Simulation summary

[PBEsol rigid separation] TiC gate on 2.5 nm HfO2 with a 0.7 nm SiO2 interfacial layer, 2 N in the oxygen plane and 4 Ga in the plane of contact: work of separation = 4.14 J m-2
[DFT-PBE] Pt2In5 (Cmcm): formation energy = -0.4 eV per atom
[r²SCAN+rVV10] Be9Te6Se2Br2 (P-4m2): atomic volume = 22 Å3/atom
[our DFT code (LDA, rigid bands)] H|Ge4Si2|Br at +2% strain with 20×10¹² electrons per cm²: ΔE_g (Stark) = -9 meV, CET = 1.83 nm
[DFT-r2SCAN] Ca2AsBr (I4_1/amd): atomic volume = 28 Å3/atom
[our DFT code (PBEsol)] HfO2: the (−111) surface of monoclinic HfO2 with 5 F and 1 H added, and 2 O removed, structure 5d88cf: energy difference ΔE with respect to the starting configuration = -0.41 eV
[HSE (25% exact exchange in Si, 33% in Ge) defect energies with mass action] Ge_(1−x)Si_x (x = 15%) doped with 10^19.85 cm⁻³ Ga and grown at 900 °C: log₁₀(p/cm⁻³) = 19.85, dopant supersaturation = -0.488 eV
[DFT-r2SCAN] ReIrSi3 (P-4c2): net magnetic moment μ = 0.0 μB/atom
[GW (G0W0@r²SCAN)] ZrP2O7 (Pnnm): calculated energy band gap = 7.6 eV
[r²SCAN+rVV10] Mg2PoSe (I-42d): net magnetic moment μ = 0.0 μB/atom
[DFT-PBE] ScS2(011) surface (Immm): surface energy γ = 0.2 J m-2
[r²SCAN+rVV10] α-LiGaO2 (R-3m): formation energy = -2.2 eV per atom
[r²SCAN+rVV10] antifluorite Rh2P: net magnetic moment μ = 0.0 μB/atom
[r²SCAN+rVV10] CaGaSiH(11-20) surface (P3m1): surface energy γ = 1.1 J m-2
[DFT-r2SCAN] NaSi(CN2)N (Pca21): density ρ = 2.29 g/cm³, signed distance to the hull of all other phases (positive above) = 22 meV per atom
[DD-r²SCANH] KNa2AlV2O8 (P-3m1): calculated energy band gap = 6.5 eV
[the learned potential PET-OMat (on structures that it relaxed and DFT didn't)] CeAc2O4S (R-3m), ion: O, by: vacancy: MLIP energy barrier for oxygen migration via the vacancy mechanism = 0.21 eV
[DFT-r2SCAN] NiGaSi (F-43m): compression modulus = 150 GPa
[r²SCAN+rVV10] RaBaPt (F-43m): net magnetic moment μ = 0.0 μB/atom
[the study of doping limits (r²SCAN, against HSE06's band edges)] Li2BaSiSe4 (I-42m): E_pin(p-type) − E_VBM = -0.21 eV, depth of the n-type pinning level below the bottom of the conduction band = 0.77 eV, larger of the n-type and p-type doping limits = 0.77 eV
[DFT-PBE] K3Na2AlO4 (P4_2/nnm): atomic volume = 19 Å3/atom
[DFT-HSE06] PbI2 (P4/nmm): calculated E_g^dir = 2.43 eV; vs expt.: PbI2 (P-3m1): band gap 2.5 eV
[r²SCAN-D4] Cu on B in LAU-type silica with 4 Ge: binding energy E_b of adsorbed CO = 188 kJ/mol, binding energy E_b of adsorbed CO2 = 48.6 kJ/mol, density ρ = 2.45 g/cm³, limiting pore aperture = 3.4 angstrom
[DFT-PBE] LiBaPdGe (P2_1/m): formation energy = -0.5 eV per atom
[our DFT code (PBE)] Au3Pd/Pd/Ag(111) under +2% strain at 150 °C: ε_d = -2.86 eV, energy of the most favorable exchange with the second layer = 0.18 eV, E_ads,CO = -1.52 eV, metal–CO stretching frequency for on-top CO = 444 cm-1, C–O stretching frequency of atop CO = 2059 cm-1
[DFT-PBE] Th3Ir (Pm-3m): formation energy = 0.0 eV per atom
[DFT-r2SCAN] NaLuS2 (R-3m): density ρ = 5.04 g/cm³, signed distance to the hull of all other phases (positive above) = -175 meV per atom, energy of cohesion = 4.93 eV per atom
[VASP (PBEsol)] crystal of GaP with beryllium doping of 10^15.3 per cm³, thermally annealed at 550 °C following 1000 °C growth at anion share 0.57 under hydrogen at 10^−1 bar: log₁₀(p/cm⁻³) = 15.28, log10 of the compensating charge concentration in cm⁻³ = 13.93, dopant supersaturation = -1.75 eV
[learned potential, on a structure that it relaxed and DFT didn't] VMo2S4 (C2/m), (001) surface: ΔE_H* (MLFF energy and relaxation, not DFT-relaxed) = -0.31 eV, ΔE_S* (MLFF energy and relaxation, not DFT-relaxed) = -1.47 eV, E_ads(H) − E_ads(S) from an MLIP (MLIP-relaxed structure, no DFT relaxation) = 1.16 eV
[r²SCAN+rVV10] ThIrGe3(100) surface (I4mm): WF = 4.1 eV
[G0W0@r²SCAN] Ra2Ca2Bi2O (I4/mmm): calculated fundamental band gap from G₀W₀ = 1.29 eV
[DFT-r2SCAN] Sr2Pd2Al (Fdd2): density ρ = 5.59 g/cm³, signed distance to the hull of all other phases (positive above) = -23 meV per atom, energy of cohesion = 3.76 eV per atom, DOS at E_F = 0.54 per eV per atom